- CaAl2C2(110) slab (space group No. 10), thickness t = 7.5 Å: PBE work function φ 3.59 eV
- In4TeSe2S (space group No. 6), two-dimensional crystal, 2 layers thick: PBE+D3(BJ) cleaving energy 0.29 J/m^2
- Tl2O (space group No. 166): r²SCAN+rVV10 conduction-band effective mass 0.17 mₑ
- Li2Ga2TaVS8 (space group No. 12): PBEsol mass per unit volume 4.080 g cm⁻³, ⟨dNN⟩ 2.374 Å, a 12.55 Å, unit cell dimension b 7.163 Å, lattice parameter c 6.912 Å, conventional unit-cell parameter β 122.8 °
- Ca2FeO3Cl (space group P4/nmm), sheet, 2 layers: r²SCAN+rVV10 total magnetic moment per atom 0.67 μB per atom
- PbSe (space group No. 63), two-dimensional crystal, 4 layers thick: PBE0@PBE E_vac − E_CBM 3.14 eV; vs experiment: PbSe (Fm-3m): electron affinity 4.2 eV
- Ti2ReB2 (space group No. 127), F_B, doped with 25% fluorine: r2SCAN near-Fermi-level density of states (DOS, window half-width ≈ 0.4 eV) 0.266 states/eV per atom
- Ga3AlP3As (space group No. 160), neutral V_P (site 2 of 3), cell size N_atoms = 32: TPSS computed E_LUMO − E_HOMO 0.000 eV
- Ti3AlCrN5 (space group Cm): PET-OMat-S (machine-learned potential) polycrystalline transverse sound velocity 5.288 km/s, θD^el 834.5 K
- BaSrCuO3 (space group No. 59): SevenNet-l3i5 (machine-learned potential) bulk modulus B 87 GPa
- ZrSSe (space group No. 160), two-dimensional crystal, 2 layers thick: PBE+D3(BJ) (remark: doubtful) ionization energy 6.10 eV
- ScF3 (space group No. 167): PBE (remark: doubtful: the cell may not be fully relaxed) mass per unit volume 2.542 g cm⁻³, a 5.728 Å, lattice parameter c 14.06 Å; vs experiment: density 2.62 g/cm³
- antiferrodistortive SrTiO3(100) slab, thickness t = 11.0 Å: rigid-ion Morse (force field) (remark: doubtful) γ_surf 1.66 J/m^2
- Sc3RuC4(100) slab (space group No. 71), thickness t = 6.6 Å: r2SCAN near-Fermi-level density of states (DOS, window half-width ≈ 0.2 eV) 0.649 states/eV per atom
- InTiF4 (space group P-43m): PBEsol maximum local spin moment 0.783 μ_B
- InAlAsSb(11-20) slab (space group No. 160), thickness t = 4.4 Å: PW91 computed E_gap 1.59 eV
- CoNiGe4 (space group No. 166), neutral V_Co, cell size N_atoms = 24: PBEsol mean outward NN displacement Δr around the defect -0.032 Å, maximum host-atom displacement Δr_max 0.098 Å
- TiTaAl6 (space group P4/mmm), neutral N interstitial, 32-atom cell, from the pure elements: PBEsol energy of formation -0.63 eV
- Pd4Se5S3 (space group No. 146): PBE (remark: doubtful: the cell and its end members may not have kept one structure) formation energy referenced to the Pa-3 phases of PdSe2 and PdS2 16.82 meV/atom
- SnSi3O8 (space group No. 10), N_O (site 4 of 4), doped with 6.25% nitrogen: PBE total spin magnetic moment of the cell 1 μ_B, maximum local spin moment 0.523 μ_B
- Na3Cu2F5 (space group I4/mmm), (110) surface, 9.5 Å film: PBE+U+D3(BJ) (remark: doubtful: it includes the strain energy of another functional's geometry) γ_surf 0.59 J/m^2
- Ge3C, (11-20)-oriented film, thickness ≈ 7 Å: PBE a 6.182 Å, unit cell dimension b 6.309 Å, ⟨dNN⟩ 2.098 Å, out-of-plane distance between the outermost atoms 6.971 Å
- InGaSe2 (space group No. 186), Sn_Ga, (0001)-oriented, in-plane biaxial strain of -1.5%, 1 of 8 sites doped: LDA (remark: doubtful: it includes the strain energy of another functional's geometry) substitution energy E_sub 1.27 eV
- wurtzite AlP(11-20) slab (space group No. 186), thickness t = 7.8 Å: r2SCAN E_vac − E_CBM 3.88 eV
- β-GaN: PBEsol a 4.496 Å; vs experiment: a = 4.5 Å (zincblende, 298 K)
- Sn3Si5 (space group No. 160), Sb_Sn (site 1 of 3), doped with 8.33% antimony and biaxially strained by +1.6% in the (0001) plane: LDA a 4.182 Å, lattice parameter c 39.83 Å, average distance from the dopant site to its 4 nearest neighbors 2.677 Å, relative change in mean atomic volume -0.449 %
- Zn3GeO4 (space group R3m), (11-20) surface, 6.8 Å film: PBE ionization energy 5.28 eV
- Pb6SSe3Te2 (space group No. 156), Li_Pb (site 6 of 6), 1 out of 18: r2SCAN substitution energy E_sub -0.32 eV
- Cd2SeTe (space group P3m1), (11-20) surface, 9.1 Å film: PBE E_vac − E_CBM 4.12 eV
- SnSi3 (space group No. 156): GFN1-xTB (tight binding) mean atomic volume 24.1 Å³/atom
- Li2GaAlO4 (space group C2/m): PBE low-frequency dielectric constant 15.3
- InGaAlSb3(11-20) slab (space group No. 156), thickness t = 6.6 Å: PBEsol E_vac − E_CBM 4.72 eV